Computed values

TiN(111), with a full layer of O in the places of the next N, and H on one O in three, surface Ti atom (bonded to 3 O, and to N of the adsorbate; 0.6 Å above the adsorbate-free surface's top heavy atom) beside adsorbed atomic N, coverage 1.08 per nm² by RPBE ΔSCF on r2SCAN+rVV10 geometries (remark: its lab check passed, but had no case like this; an idealized termination; a bond of the surface opens) -> core-level Ti 2p3/2 binding-energy shift (relative to the substrate's own line) 0.97 eV
bare, unpassivated (001) surface of the C54 polymorph of TiSi$_{2}$, surface Ti atom (bonded to 6 Si, and to N of the adsorbate; 0.1 Å below the adsorbate-free surface's top heavy atom) beside adsorbed atomic N, coverage 0.64 per nm² by PBEsol ΔSCF on r2SCAN+rVV10 geometries (remark: its lab check passed, but had no case like this; the thin slab distorts; the surface is metastable, as it has a lower form) -> core-level Ti 2p3/2 binding-energy shift (relative to the substrate's own line) 0.50 eV
gaseous dichlorobis(cyclopentadienyl)titanium (TiCp2Cl2), Ti atom (bonded to 2 Cl and 10 C), isolated molecule by PBEsol ΔSCF on r2SCAN+rVV10 geometries (remark: less sure for a transition metal in a compound) -> core-level Ti 2p3/2 binding-energy shift (relative to Ti bonded to 4 Cl in gaseous TiCl4) -2.31 eV
bare anatase TiO2(101), surface Ti atom (bonded to 7 O; 1.4 Å below the adsorbate-free surface's top heavy atom) beside reacted F2 (split into 2 × F (on Ti)), coverage 0.86 per nm² by HSE06 ΔSCF on r2SCAN+rVV10 geometries (remark: its lab check passed, but had no case like this; other products may be lower; less sure for a transition metal in a compound) -> core-level Ti 2p3/2 binding-energy shift (relative to the substrate's own line) 0.09 eV
gaseous tetrakis(dimethylamido)titanium (Ti(NMe2)4), Ti atom (bonded to 4 N), isolated molecule by r2SCAN ΔSCF on r2SCAN+rVV10 geometries (remark: less sure for a transition metal in a compound) -> core-level Ti 2p3/2 binding-energy shift (relative to Ti bonded to 4 Cl in gaseous TiCl4) -4.39 eV, initial-state part of the Ti 2p3/2 shift (relative to Ti bonded to 4 Cl in gaseous TiCl4) -3.88 eV, final-state (screening) part of the Ti 2p3/2 shift (relative to Ti bonded to 4 Cl in gaseous TiCl4) -0.51 eV
adsorbate-free Ru(0001), Ti atom (in Cl3Ti; bonded to 3 Cl, and to Ru of the surface) of the adsorbed product of the step TiCl4 → TiCl3* + Cl*, coverage 0.99 per nm² by PBEsol ΔSCF on r2SCAN+rVV10 geometries (remark: not checked against measurements; the product may have lower forms; less sure for a transition metal in a compound) -> core-level Ti 2p3/2 binding-energy shift (relative to Ti bonded to 4 Cl in gaseous TiCl4, after adding the adsorbate-free surface's work function) -4.85 eV
amorphous Al2O3 with 7.2 OH per nm², Ti atom (bonded to 4 I, and to 2 O of the surface) of intact adsorbed TiI4, coverage 0.90 per nm² by r2SCAN ΔSCF on r2SCAN+rVV10 geometries (remark: not checked against measurements; one small patch, and a learned potential made the glass; the surface is metastable, as it has a lower form; partly dissociated, with a bond stretched by over 18%; a bond of the surface opens; less sure for a transition metal in a compound) -> core-level Ti 2p3/2 binding-energy shift (relative to Ti bonded to 4 I in gaseous titanium tetraiodide) -1.10 eV, initial-state part of the Ti 2p3/2 shift (relative to Ti bonded to 4 I in gaseous titanium tetraiodide) -0.23 eV, final-state (screening) part of the Ti 2p3/2 shift (relative to Ti bonded to 4 I in gaseous titanium tetraiodide) -0.87 eV